First-principles data

| compound | symmetry | system | functional | remark | result |
|---|---|---|---|---|---|
| GaInSb₂ | F4̄3m, no. 216 | - | DFT-PBE | - | formation energy -0.1 eV atom⁻¹ |
| TaNb₂TiC₄ | P2/m, no. 10 | ε_[100] = +1.5%, uniaxial | DFT-PBE | - | theoretical E_gap 0.0 eV |
| Al₂Mo₃Ti₃C₄ | P3m1, no. 156 | - | MACE-MPA-0 (machine-learned potential) | - | bulk modulus B 202 GPa |
| AuNiPdSn | P3m1 | - | DFT-PBEsol | - | formation energy 0.1 eV atom⁻¹ |
| ZrMoO6 | Pmm2 | -3% biaxial strain in the (100) plane, other dimensions held | RPBE | - | DOS within ~0.2 eV of E_F 0.935 states/eV per atom |
| CuPdNiZn | F-43m | - | DFT-PBEsol | - | mean Fermi speed 6.829 10⁵ m/s |
| Sc2InAl2N5 | C2/m | +0.5% biaxial strain in the (010) plane | DFT-PBEsol | - | cell length a 10.16 Å; cell parameter along the b axis 3.094 Å; cell length c 7.643 Å; mass per unit volume 5.218 g cm⁻³; average distance from each atom to its closest neighbor 2.107 Å; minimum distance from Sc to its nearest neighbors 2.128 Å |
| NiCo₃RuSi₁₀ | Cm, no. 8 | under uniaxial strain of +2% in the [010] direction, other dimensions fixed | DFT (r2SCAN) | - | DOS within ~0.4 eV of E_F 0.337 states/eV per atom; strain energy 4.499 meV per atom; σ_uniaxial (tensile > 0) 5.447 GPa |
| ZrTi₂Se₆ | - | isolated sheet | DFT-PBEsol | - | D(E_F) 0.320 states/eV per atom |
| TiSiC₂ | P3m1, no. 156 | ε_biax = +3% in the (0001) plane | DFT-PBE | - | theoretical direct band gap 0.994 eV |
| YSc2N3 | I4/mmm | -2.25% biaxial strain in the (110) plane | DFT-PBEsol | - | cell length a 3.254 Å; cell length c 13.47 Å; mass per unit volume 5.145 g cm⁻³; average distance from each atom to its closest neighbor 2.169 Å; minimum distance from N to its nearest neighbors 2.123 Å; longest center-to-vertex distance in the N coordination polyhedron 2.340 Å |
| AuCu3-type In₃Sc | Pm3̄m, no. 221 | - | DFT (r2SCAN) | doubtful | DOS within ~0.2 eV of E_F 0.487 states/eV per atom; mean Fermi speed 6.067 10⁵ m/s |